Computed values

We ran HSE06-D3(BJ) on r2SCAN+rVV10 geometries on one Xe atom on free-standing monolayer h-BN with a ten-atom hole (two fused rings) whose 8 rim atoms each carry one H (the relaxed defect's two sides differ, and one is called the upper, at the transition state for passing through) and found that its calculated E_LUMO − E_HOMO at Γ (94 sheet atoms per periodic cell) is 5.58 eV.
We ran DFT-r2SCAN on Cl at an interstitial site in a-InGaZnO4 (E_F at the CBM, referenced to ½Cl2) (remark: a learned potential made the glass; not checked against measurements) and found that its formation energy standard deviation among defect sites, charge -1 is 0.47 eV.
When the F_O–Mg_In pair in bixbyite In2O3 (charge +1, spin 1/2, on the In site with 6 O at a mean 2.18 Å, about C1 symmetry, nucleus: In with 6 O at 2.13 to 2.30 Å, 4.83 Å from the atom with the most spin) is calculated with DFT-HSE06 (remark: the isotropic part lacks core polarization), the A_iso(¹¹⁵In) is -41.3 MHz and the axial hyperfine parameter b for indium-115 (with A∥ = a + 2b) is 1.23 MHz.
When the product complex for the gas-phase silylation reaction IrCl3 + Si2H6 → Ir(SiH3)Cl2 + SiH3Cl (multiplicity = 3) is calculated with r2SCAN-D4//ωB97X-D3(BJ) (remark: not checked against measurements; strong spin-orbit coupling is left out), the enthalpy minus the summed enthalpies of the isolated reactants, all at 298 K is -193.5 kJ mol⁻¹.
We ran optB88-vdW//rev-vdW-DF2 on C2H2* → CHC* + H* on Mo(110) precovered with 10.7 O/nm² (simulation cell of 1.12 nm² in the surface plane) (remark: the same calculation in rev-vdW-DF2 missed its lab check on clean surfaces' barriers; the layer has a lower arrangement that the search missed; the layer rearranges into a higher form than its reference, and a lower one may exist) and found that its E_TS − E_IS, with the adsorbed reactant as initial state is 1.61 eV and its transition-state energy relative to that on the clean surface, both referenced to the gas phase is 1.22 eV.
We ran r2SCAN ΔSCF on r2SCAN+rVV10 geometries on a Si atom (bonded to O and 3 C) of intact adsorbed SiMe3(OMe) on adsorbate-free Ir(111) (coverage 0.98 × 10¹⁴ cm⁻²) (remark: not checked against measurements) and found that its core-level Si 2p3/2 binding-energy shift (relative to Si bonded to O and 3 C in gaseous SiMe3(OMe), after adding the adsorbate-free surface's work function) is 0.04 eV, its initial-state part of the Si 2p3/2 shift (relative to Si bonded to O and 3 C in gaseous SiMe3(OMe), after adding the adsorbate-free surface's work function) is 1.74 eV and its final-state (screening) part of the Si 2p3/2 shift (relative to Si bonded to O and 3 C in gaseous SiMe3(OMe), after adding the adsorbate-free surface's work function) is -1.70 eV.
When Co on Mo's site in MoC (P-6m2) (rich limits set by the pure elements or spontaneous vacancies, ignoring other compounds) is calculated with DFT-r2SCAN (remark: not checked against measurements), the solution energy of Co under Mo-rich conditions, relative to bulk Co is 2.75 eV and the solution energy of Co under C-rich conditions, relative to bulk Co is 2.32 eV.
We ran DFT (LDA) on polar orthorhombic (Pca21) Hf0.5Zr0.5O2 with Gd on 6.25% of the cation sites and compensating vacancies on 1.56% of the O sites (biaxially strained (+2%) (111) film, one Hf15Zr15Gd2O63 special quasi-random supercell, monodomain state, direction 1 the long axis and direction 3 the polar axis, with P measured from fluorite) (remark: not checked against measurements) and found that its elastic tensor component C44 is 78 GPa, its elastic tensor component C55 is 65 GPa and its elastic tensor component C66 is 101 GPa.
We ran a mean-field microkinetic model on RPBE//rev-vdW-DF2 (worse than guessing on published processes) on thermal ALD of PtSi on Si-terminated PtSi(011) (axes b < a < c) from Pt(acac)2, then SiHCl3, then H2 (doses: 10 Pa for 2 s then 100 Pa for 10 s then 100 Pa for 10 s, with 5 s purges, acac: acetylacetonate) (remark: this model missed its lab check; the model has no sink for the precursor's carbon, so any that stays limits growth; saturation is unsure, as dense layers rebuild the surface; no growth of PtSi; that may be false, as this functional puts deposition too far uphill) and found that its net growth per cycle of platinum at a deposition temperature of 100 °C is 0.00 atoms/nm², its net growth per cycle of silicon at a deposition temperature of 100 °C is 0.00 atoms/nm², its net growth per cycle of platinum at a deposition temperature of 200 °C is 0.00 atoms/nm², its net growth per cycle of silicon at a deposition temperature of 200 °C is 0.00 atoms/nm², its net growth per cycle of platinum at a deposition temperature of 300 °C is 0.00 atoms/nm² and its net growth per cycle of silicon at a deposition temperature of 300 °C is 0.00 atoms/nm².
When the etch step (*N)2SiF2 + HF(g) + iPrOH(g) → (*N)SiF3 + *NH + CH3(CH(CH3)(OH))(g) (HF breaking the Si-N back bond, with iPrOH as the proton's relay; once the site has reacted with 1 HF; the site also has a dative bond to *NH2) on β-Si3N4(0001) with a mixed termination of 6.0 NH2 nm⁻² and 6.0 NH nm⁻² (periodic slab with a lateral area of 1.50 nm²) is calculated with HSE06-D3(BJ)//r2SCAN+rVV10, the calculated E_gap (thin slab, incl. surface states, before reaction) is 4.40 eV, the pre-reaction highest occupied energy level of the slab with respect to vacuum is -5.19 eV, the position of the slab's lowest empty level prior to reaction, with the vacuum level set to zero is -0.79 eV, the calculated E_g (thin slab with surface states, after the step, any gaseous product desorbed) is 4.40 eV, the vacuum-referenced energy of the slab's highest occupied state after reaction and desorption of any volatile product is -5.15 eV and the lowest unoccupied orbital energy ε_LUMO of the slab relative to E_vac (post-step, any volatile product removed) is -0.75 eV.
We ran r2SCAN-D4/SMD//B3LYP-D4 on the aqueous cleavage of the Si-Si bond of Si(OH)3-SiH3 (a cluster model of silicon) by OH⁻ (4 further explicit waters, etchant at 1 mol/L, associative path) (remark: this method missed its lab check) and found that its ΔG‡ at 25 °C (maximum rise in G from the reactants or any prior minimum) is 55.6 kJ mol⁻¹ and its log10 k (Eyring, per bond, k in s⁻¹, 25 °C, 1 M etchant) is 3.0.
When a C atom (in C7H9Ru; bonded to 3 H and C) of the adsorbed product of the step O-H* + Ru(EtCp)(dmpd) → O-Ru(EtCp)* + Hdmpd (dmpd = 2,4-dimethylpentadienyl) on α-cristobalite SiO2(101) surface with 4.9 single silanol groups per nm² (coverage 0.61 × 10¹⁴ cm⁻²) is calculated with PBEsol ΔSCF on r2SCAN+rVV10 geometries (remark: not checked against measurements; the product may have lower forms), the core-level C 1s binding-energy shift (relative to C bonded to 3 H and C in gaseous Ru(EtCp)(dmpd), 1.52 Å from its heavy neighbour) is -0.12 eV.